First-principles data

As_2O≡Ga• near Al<sub>2</sub>O<sub>3</sub> on cation-terminated In<sub>0.5</sub>Ga<sub>0.5</sub>As(001), 0.5 Å into the In0.5Ga0.5As from interface 2, the lower cation-terminated (001) face of In0.5Ga0.5As against Al2O3, total charge -1, reaction: Ga-H → bare Ga + H in a nearby bond
functional: DFT-r2SCAN
remark: one path at one site in one model; the bonds that change differ from those named; not checked against measurements
forward barrier: 1.27 eV
reverse barrier: 0.42 eV
reaction energy (final less initial state): 0.85 eV

C dangling bond back-bonded to three Si atoms near the interface of SiO<sub>2</sub> on the polar faces of 4H-SiC (model 3), 0.7 Å into the 4H-SiC from interface 2, the C face, (000-1), of 4H-SiC against SiO2, total charge 0, reaction: C-H → bare C + H in a nearby bond
functional: RPBE
remark: one path at one site in one model; the bonds that change differ from those named; the same calculation in HSE06 missed its lab check
forward barrier: 3.50 eV
reverse barrier: 0.23 eV
reaction energy (final less initial state): 3.27 eV

SiO<sub>2</sub> on Si(001), model 2, Si dangling bond (backed by three Si, a model of the Pb1 centre) near the interface, 1.1 Å into the Si from interface 2, total charge 0, reaction: Si• + H2O → Si-OH + H
functional: HISS
remark: one path at one site in one model; the released atom ends up bonded, not free; not checked against measurements
forward barrier: 1.08 eV
reverse barrier: 0.89 eV
reaction energy (final less initial state): 0.19 eV

a Si dangling bond (backed by three Si) near the interface of HfO2 on Si(001), 0.6 Å into the Si from interface 1, the upper (001) face of Si against HfO2, total charge -1, reaction: Si-H → H in one of that atom's back bonds
functional: DFT-r2SCAN
remark: one path at one site in one model; a carrier stays in the bands, so the reacting atoms have another charge; the same calculation in HSE06 missed its lab check
forward barrier: 1.42 eV
reverse barrier: 0.10 eV
reaction energy (final less initial state): 1.33 eV

regular Al–O bond near the interface between amorphous SiO<sub>2</sub> and amorphous Al<sub>2</sub>O<sub>3</sub> on top of it, 0.1 Å into the amorphous Al2O3 from interface 2, total charge 0, reaction: Al-O + H2 → Al-H + H-O
functional: HISS
remark: one path at one site in one model; the bonds that change differ from those named; more than one step, with one saddle converged; not checked against measurements
forward barrier: 2.06 eV
reverse barrier: 1.19 eV

oxygen vacancy near the Al<sub>2</sub>O<sub>3</sub>/Al<sub>0.25</sub>Ga<sub>0.75</sub>N(0001) interface, 1.1 Å into the amorphous Al2O3 from interface 1, the Ga face, (0001), of Al0.25Ga0.75N against Al2O3, total charge +2, reaction: H in the O vacancy + H on a nearby anion → the vacancy + H2
functional: HISS
remark: one path at one site in one model; the reactants have a lower arrangement; not checked against measurements
forward barrier: 0.59 eV
reaction energy (final less initial state): 0.37 eV

an In dangling bond (backed by two P and one O) near the interface of Al2O3 on In-terminated InP(001), 0.5 Å into the InP from interface 1, the upper cation-terminated (001) face of InP against Al2O3, total charge 0, reaction: In-H → bare In + H in a nearby bond
functional: HISS
remark: one path at one site in one model; the bonds that change differ from those named; not checked against measurements
forward barrier: 1.60 eV
reverse barrier: 0.69 eV
reaction energy (final less initial state): 0.91 eV

single O vacancy in the near-interface region of an amorphous SiO<sub>2</sub>/(-201)-oriented β-Ga<sub>2</sub>O<sub>3</sub> structure, 1.0 Å into the β-Ga2O3 from interface 1, total charge +2, reaction: H in the O vacancy + H on a nearby anion → the vacancy + H2
functional: DFT-HSE06
remark: one path at one site in one model; not checked against measurements
forward barrier: 2.45 eV
reverse barrier: 0.10 eV
reaction energy (final less initial state): 2.35 eV

regular O atom near the interface of amorphous Al<sub>2</sub>O<sub>3</sub> on SnO(001), 3.8 Å into the amorphous Al2O3 from interface 1, total charge +1, reaction: O-H → H on another O, sought towards the channel's middle
functional: HSE06+D3(BJ)
remark: one path at one site in one model; not checked against measurements
forward barrier: 0.24 eV
reverse barrier: 2.08 eV
reaction energy (final less initial state): -1.83 eV

a Si dangling bond (backed by two Si and one O) near the interface of HfO2/SiO2 on Si(001) (model 2), 0.5 Å into the Si from interface 1, the upper (001) face of Si against SiO2, total charge 0, reaction: Si• + HF → Si-F + H
functional: RPBE
remark: one path at one site in one model; the released atom ends up bonded, not free; the reactants have a lower arrangement; not checked against measurements
forward barrier: 0.93 eV
reaction energy (final less initial state): -1.73 eV

near-interface Ge dangling-bond defect backed by one Ge and two Si at SiO<sub>2</sub> on relaxed Si<sub>0.75</sub>Ge<sub>0.25</sub>(001), 0.9 Å into the Si0.75Ge0.25 from interface 1, total charge 0, reaction: Ge-H → bare Ge + H in a nearby bond
functional: HISS
remark: one path at one site in one model; more than one step, with one saddle converged; the same calculation in HSE06 missed its lab check
forward barrier: 2.46 eV

oxygen vacancy near the Al<sub>2</sub>SiO<sub>5</sub>/GaN(0001) interface, 0.8 Å into the amorphous Al2SiO5 from interface 1, the Ga face, (0001), of GaN against Al2SiO5, total charge 0, reaction: the O vacancy + H2 → 2 H on its cations
functional: r²SCAN+rVV10
remark: one path at one site in one model; the reactants have a lower arrangement; not checked against measurements
forward barrier: 0.38 eV
reaction energy (final less initial state): -0.79 eV

regular Hf–O bond near the HfO<sub>2</sub>/In-terminated InAs(001) interface, 3.2 Å into the amorphous HfO2 from interface 1, the upper cation-terminated (001) face of InAs against HfO2, total charge 0, reaction: among the atoms of Hf-O + H2, a step that breaks In-O, In-O, O-Hf, O-Hf, Hf-O and H-H and forms In-O, In-H, O-Hf, O-H, O-Hf, Hf-O and Hf-O
functional: r²SCAN+rVV10
remark: one path at one site in one model; a more direct path may be much lower; not checked against measurements
forward barrier: 0.81 eV
reverse barrier: 0.49 eV

SiO<sub>2</sub> on Si<sub>0.5</sub>Ge<sub>0.5</sub>(001) coherently strained to Si, Si dangling bond (backed by two Si and one Ge, a centre of the Pb family) near the interface, 0.9 Å into the Si0.5Ge0.5 from interface 1, total charge 0, reaction: Si-H + H′2 → Si-H′ + HH′
functional: RPBE
remark: one path at one site in one model; the same calculation in HSE06 missed its lab check
forward barrier: 2.39 eV

threefold-coordinated N with a dangling bond (bonded to two Ga and one Al) near Si<sub>3</sub>N<sub>4</sub>/Al<sub>0.25</sub>Ga<sub>0.75</sub>N interfaces on polar Al<sub>0.25</sub>Ga<sub>0.75</sub>N faces, 0.8 Å into the Al0.25Ga0.75N from interface 2, the N face, (000-1), of Al0.25Ga0.75N against Si3N4, total charge 0, reaction: N-H + H′2 → N-H′ + HH′
functional: DFT-HSE06
remark: one path at one site in one model; more than one step, with one saddle converged; not checked against measurements
forward barrier: 1.92 eV
reverse barrier: 1.92 eV

terminal O atom attached to only one Al near the a-Al<sub>2</sub>O<sub>3</sub>/monolayer MoS<sub>2</sub> heterointerface, 0.9 Å into the amorphous Al2O3 from interface 2, total charge 0, reaction: O-H + H′2 → O-H′ + HH′
functional: RPBE
remark: one path at one site in one model; not checked against measurements
forward barrier: 1.74 eV
reverse barrier: 1.74 eV
reaction energy (final less initial state): -0.01 eV